First-principles data

Within ωB97M(2)//PBE0-D3(BJ), the gas-phase reaction InBr3(PH3) → InBr3 + PH3 (remark: this method missed its lab check) is found to have a bond strength as the dissociation enthalpy at T = 298 K of 62.5 kJ/mol.

Within PBE0-D3(BJ), the gas-phase reaction Fe(C6H6)(chd) → Fe(chd) + C6H6 (chd: 1,3-cyclohexadiene) (remark: not checked against measurements) is found to have a bond strength as the dissociation enthalpy at T = 298 K of 179.5 kJ/mol and an entropy of reaction, ΔS_rxn (T = 298 K, P = 1 bar) of 205 J/(mol K).

the gas-phase reaction InMe(NMe2)2 → In(NMe2)2 + Me was studied in CCSD(T)//PBE0-D3(BJ) (remark: not checked against measurements; the program warned about an electronic state), where its bond strength as the dissociation enthalpy at T = 298 K equals 261.9 kJ/mol.

the gas-phase reaction TiCp(OtBu)3 → TiCp(OtBu)2 + OtBu was studied in PBE0-D3(BJ) (remark: not checked against measurements), where its bond strength as the dissociation enthalpy at T = 298 K equals 336.7 kJ/mol and its entropy of reaction, ΔS_rxn (T = 298 K, P = 1 bar) equals 207 J/(mol K).

Within PBE0-D3(BJ), the gas-phase reaction AsH2(nPr) → AsH2 + nPr is found to have a bond strength as the dissociation enthalpy at T = 298 K of 250.5 kJ/mol and an entropy of reaction, ΔS_rxn (T = 298 K, P = 1 bar) of 179 J/(mol K).

the gas-phase reaction Ta(NtBu)(NH2)3 → Ta(NtBu)(NH2)2 + NH2 was studied in CCSD(T)//PBE0-D3(BJ) (remark: not checked against measurements), where its bond strength as the dissociation enthalpy at T = 298 K equals 423.9 kJ/mol.

Within CCSD(T)//PBE0-D3(BJ), the gas-phase reaction NHI2 → NI2 + H (remark: not checked against measurements) is found to have a bond strength as the dissociation enthalpy at T = 298 K of 358.6 kJ/mol.

the gas-phase reaction AlH3(OH2) → AlH3 + H2O was studied in CCSD(T)//PBE0-D3(BJ), where its bond strength as the dissociation enthalpy at T = 298 K equals 75.7 kJ/mol.